Calculated properties

formula	symmetry	system	functional	remark	result
CuPt2Zn	I-4m2	-	hybrid DFT (HSE06)	-	frequency of the lowest Γ-point optical mode (negative values denote imaginary frequencies) 104.1 cm⁻¹
Cl3 Cs1 Pb1	Pm-3m, #221	at the lattice parameters of CsYbCl3	DFT (PBEsol)	doubtful	frequency of the lowest Γ-point optical mode (negative values denote imaginary frequencies) -42.99 cm⁻¹
Au1 Cs3 F6	P-1, #2	external pressure of 4 GPa	DFT (PBEsol)	-	frequency of the lowest Γ-point optical mode (negative values denote imaginary frequencies) 38.15 cm⁻¹
Ag2 Li1 Si1	Fm-3m, #225	-	HISS	-	frequency of the lowest Γ-point optical mode (negative values denote imaginary frequencies) 99.37 cm⁻¹
InAlO3	P21/m	-	DFT (LDA)	-	frequency of the lowest Γ-point optical mode (negative values denote imaginary frequencies) 84.22 cm⁻¹; ε_∞ (isotropic average) 3.513; directionally averaged long-wavelength refractive index 1.874
As1 Nb1 P2 Ta2	Amm2, #38	-	PET-OMAD-S (machine-learned potential)	-	frequency of the lowest Γ-point optical mode (negative values denote imaginary frequencies) 126.4 cm⁻¹
B2 C1 Te1	I-42d, #122	-	DFT (LDA)	-	frequency of the lowest Γ-point optical mode (negative values denote imaginary frequencies) 175.8 cm⁻¹
Rb3RhH6	Fm-3m	-2.4% uniaxial strain along [110], other dimensions held	DFT (PBEsol)	-	frequency of the lowest Γ-point optical mode (negative values denote imaginary frequencies) 77.76 cm⁻¹; ε_∞ (isotropic average) 3.595; directionally averaged long-wavelength refractive index 1.896
Ba2 O6 Pb1 Sn1	C2/m, #12	ε_[100] = -1%, uniaxial	DFT (PBEsol)	-	frequency of the lowest Γ-point optical mode (negative values denote imaginary frequencies) 57.22 cm⁻¹
Cd1 O4 Rb2 Zr1	I-4, #82	at the lattice parameters of K2CdZrO4	DFT (r2SCAN)	-	frequency of the lowest Γ-point optical mode (negative values denote imaginary frequencies) 77.91 cm⁻¹
Cd1 K1 Li1 S2	P2/c, #13	-	MACE-MPA-0 (machine-learned potential)	-	frequency of the lowest Γ-point optical mode (negative values denote imaginary frequencies) -92.85 cm⁻¹
Cl1 Li1 O2	C2/c, #15	-	MACE-MPA-0 (machine-learned potential)	-	frequency of the lowest Γ-point optical mode (negative values denote imaginary frequencies) 101.0 cm⁻¹
Ti2NAs	P63/mmc	-	hybrid DFT (HSE06)	-	frequency of the lowest Γ-point optical mode (negative values denote imaginary frequencies) 131.4 cm⁻¹
Co1 Fe1 Rh1 Si1	F-43m, #216	-	HISS	-	frequency of the lowest Γ-point optical mode (negative values denote imaginary frequencies) 227.1 cm⁻¹
HgAl2Se2Te2	C2	-	PET-OMat-S (machine-learned potential)	-	frequency of the lowest Γ-point optical mode (negative values denote imaginary frequencies) 34.88 cm⁻¹
Al2 Rh1 Ru2 Ti1	Cmmm, #65	ε_[010] = +2.4%, uniaxial	hybrid DFT (HSE06)	-	frequency of the lowest Γ-point optical mode (negative values denote imaginary frequencies) 137.6 cm⁻¹
Ag1 Ca10 Cu1	I4/mmm, #139	biaxial ε_∥ = +1.2%, (110) plane	DFT (PBEsol)	-	frequency of the lowest Γ-point optical mode (negative values denote imaginary frequencies) 47.31 cm⁻¹
Ge4 Ta1 V1	C2/m, #12	external pressure of 10 GPa	DFT (PBEsol)	-	frequency of the lowest Γ-point optical mode (negative values denote imaginary frequencies) 147.7 cm⁻¹
MoPt2Cu	Pmmm	-	hybrid DFT (HSE06)	-	frequency of the lowest Γ-point optical mode (negative values denote imaginary frequencies) 98.15 cm⁻¹
Rb2 S2 Te1	Cmc21, #36	biaxial ε_∥ = +3%, (001) plane	DFT (r2SCAN)	-	frequency of the lowest Γ-point optical mode (negative values denote imaginary frequencies) 35.39 cm⁻¹; ε_∞ (isotropic average) 4.444; directionally averaged long-wavelength refractive index 2.108
Ag2 Fr1 Rb1 Te2	P-3m1, #164	external pressure of 1.5 GPa	HISS	-	frequency of the lowest Γ-point optical mode (negative values denote imaginary frequencies) 39.84 cm⁻¹
RbYS2	P63/mmc	+0.75% biaxial strain in the (10-10) plane	DFT (r2SCAN)	-	frequency of the lowest Γ-point optical mode (negative values denote imaginary frequencies) 45.53 cm⁻¹
PdSn2	Pnnm	-	DFT (PBEsol)	-	frequency of the lowest Γ-point optical mode (negative values denote imaginary frequencies) 43.28 cm⁻¹; electron-phonon interaction constant lambda 0.483; electron mean free path at 300 K 7.530 nm
Lu1 Zr4	I4/m, #87	-	HSEsol	-	frequency of the lowest Γ-point optical mode (negative values denote imaginary frequencies) 87.55 cm⁻¹